LAK on r2SCAN geometries run on low-density amorphous InGaZnO₄ (5.53 g/cm³), H atom (of a hydroxyl; nearest O at 0.989 and 1.64 Å; its O has Zn at 1.87 Å (which has 4 O), Zn at 1.93 Å (4 O)) at interstitial H (charge +1; as a hydroxyl; nearest metals Zn at 2.4 Å, Zn at 2.5 Å, Zn at 2.7 Å, In at 3.1 Å and Ga at 3.4 Å) (remark: such values missed their lab check, which had only other elements; a learned potential made the glass; includes a lasting rearrangement of the glass) finished: ²H quadrupolar coupling constant (C_Q) = 0.213 MHz, electric field gradient asymmetry parameter = 0.08
r2SCAN meta-GGA run on a-In–Ga–Zn–O with cation ratio In:Ga:Zn = 3:1:2, H atom (neighbours Zn at 1.67 Å (which has 3 O), In at 1.87 Å (5 O); nearest O at 2.31 and 2.60 Å) at an O vacancy holding one H (charge -1; as H on metal; the missing O was bonded to 2 In and 2 Zn; nearest metals In at 1.3 Å, In at 1.7 Å, In at 2.8 Å, Zn at 3.8 Å and Ga at 3.8 Å) (remark: such values missed their lab check, which had only other elements; a learned potential made the glass; metals trap two of the electrons, and in HSE06 such forms are almost never as stable as charge +1) finished: ²H quadrupolar coupling constant (C_Q) = 0.076 MHz, electric field gradient asymmetry parameter = 0.15
HSE06 on r2SCAN geometries run on amorphous Ga₂O₃, H atom (neighbours Ga at 1.72 Å (which has 4 O), Ga at 1.78 Å (4 O); nearest O at 2.48 and 2.53 Å) at an O vacancy holding one H (charge -1; as H on metal; the missing O was bonded to 3 Ga; nearest metals Ga at 1.8 Å, Ga at 1.9 Å, Ga at 2.4 Å, Ga at 3.3 Å and Ga at 3.6 Å) (remark: such values missed their lab check, which had only other elements; a learned potential made the glass; metals trap two of the electrons, and in HSE06 such forms are almost never as stable as charge +1) finished: ²H quadrupolar coupling constant (C_Q) = 0.083 MHz, electric field gradient asymmetry parameter = 0.02
LAK on r2SCAN geometries run on amorphous ternary oxide containing indium and zinc in a mole ratio of 2 to 1, H atom (neighbours Zn at 1.61 Å (which has 3 O), Zn at 1.74 Å (4 O); nearest O at 2.57 and 2.63 Å) at interstitial H (charge -1; as H on metal; nearest metals Zn at 1.6 Å, Zn at 1.7 Å, In at 3.0 Å, Zn at 3.3 Å and In at 3.4 Å) (remark: such values missed their lab check, which had only other elements; a learned potential made the glass; usually not the lowest form at this charge) finished: ²H quadrupolar coupling constant (C_Q) = 0.055 MHz, electric field gradient asymmetry parameter = 0.60
r2SCAN meta-GGA run on a-In–Ga–Zn–O with cation ratio In:Ga:Zn = 2:2:1, H atom (of a hydroxyl; nearest O at 0.989 and 1.82 Å; its O has Zn at 2.01 Å (which has 4 O), In at 2.25 Å (5 O), In at 2.27 Å (6 O)) at interstitial H (charge -1; as a hydroxyl; nearest metals Zn at 2.6 Å, In at 2.7 Å, In at 2.8 Å, In at 3.0 Å and Ga at 3.2 Å) (remark: such values missed their lab check, which had only other elements; a learned potential made the glass; metals trap two of the electrons, and in HSE06 such forms are almost never as stable as charge +1; includes a lasting rearrangement of the glass) finished: ²H quadrupolar coupling constant (C_Q) = 0.225 MHz, electric field gradient asymmetry parameter = 0.02
LAK on r2SCAN geometries run on a-In–Ga–Zn–O with cation ratio In:Ga:Zn = 5:1:3, H atom (of a hydroxyl; nearest O at 1.000 and 1.71 Å; its O has In at 2.14 Å (which has 5 O), In at 2.20 Å (6 O), In at 2.60 Å (5 O)) at an O vacancy holding two H (charge +2; as one H on metal and a hydroxyl; the missing O was bonded to 3 In and 1 Zn; nearest metals In at 2.1 Å, In at 2.1 Å, In at 2.6 Å, Zn at 2.7 Å and In at 3.6 Å) (remark: such values missed their lab check, which had only other elements; a learned potential made the glass; includes a lasting rearrangement of the glass) finished: ²H quadrupolar coupling constant (C_Q) = 0.194 MHz, electric field gradient asymmetry parameter = 0.01
r2SCAN meta-GGA run on a-In–Ga–Zn–O with cation ratio In:Ga:Zn = 1:3:2, H atom (neighbours Ga at 1.62 Å (which has 3 O), Zn at 2.16 Å (5 O), Zn at 2.18 Å (4 O); nearest O at 2.56 and 2.59 Å) at an O vacancy holding one H (charge +1; as H on metal; the missing O was bonded to 1 Ga and 3 Zn; nearest metals Ga at 1.7 Å, Zn at 2.1 Å, Zn at 2.1 Å, Zn at 2.3 Å and Ga at 3.0 Å) (remark: such values missed their lab check, which had only other elements; a learned potential made the glass) finished: ²H quadrupolar coupling constant (C_Q) = 0.058 MHz, electric field gradient asymmetry parameter = 0.12
LAK on r2SCAN geometries run on a-In–Ga–Zn–O with cation ratio In:Ga:Zn = 5:1:6, H atom (neighbours In at 2.01 Å (which has 5 O), In at 2.02 Å (5 O); nearest O at 2.58 and 2.76 Å) at an O vacancy holding two H (charge 0; as two H on metals; the missing O was bonded to 3 In; nearest metals In at 2.0 Å, In at 2.4 Å, In at 2.5 Å, In at 2.6 Å and In at 3.1 Å) (remark: such values missed their lab check, which had only other elements; a learned potential made the glass; includes a lasting rearrangement of the glass) finished: ²H quadrupolar coupling constant (C_Q) = 0.042 MHz, electric field gradient asymmetry parameter = 0.20